Computed values

Compound & System & Theory & Remark & CN_eff (cation layer 1 from the surface, two-face average) & CN_eff (cation layer 2 from the surface, two-face average) & CN_eff (cation layer 3 from the surface, two-face average) & CN_eff (cation layer 4 from the surface, two-face average) \\
\hline
T-phase (P42/nmc) ZrO$_{2}$ (110) film with 8 layers of metal ions and vacuum on both sides & Miller indices based on a 3.6 × 3.6 × 5.2 Å unit cell, relaxed in-plane lattice constants, areas taken before relaxation, unpassivated & r²SCAN+rVV10 & not checked against measurements & 4.8 & 6.3 & 6.95 & 7.0 \\